Computed values

intermetallic V$_4$In$_3$ (P6/mmm, No. 191) was studied in HSE03 (remark: not the ground state; doubtful: the pseudopotential, basis or grid may have caused an error; without LO-TO splitting), where its highest Γ-point phonon frequency equals 407 1/cm.
Within r2SCAN meta-GGA, layered hexagonal MgMoN$_2$ ((10$\bar{1}$0) in-plane biaxial strain of +3%) (remark: without LO-TO splitting) is found to have a highest Γ-point phonon frequency of 752 1/cm.